We ran r²SCAN+rVV10 shifted to the HSE06 gap on C14H12F2N2O3 (P-1) and found that its index of refraction at 589 nm along a principal axis tilted 51° from b is 1.63, its index of refraction at 51° to the a-axis for a wavelength of 589 nm is 1.77 and its refractive index (589 nm, 41° from c) is 1.93.
We ran r²SCAN on CaAlIrO6 (P-31c) and found that its unscreened plasma frequency is 0.43 eV, its Fermi-surface rms average of vF is 0.77 ×10⁵ m/s, its ρλ is 221 ×10⁻¹⁶ Ω m², its lowest free-carrier plasma energy is 0.30 eV, its maximum plasma frequency is 0.48 eV and its figure of merit ρλ along the optimal transport axis is 184 ×10⁻¹⁶ Ω m².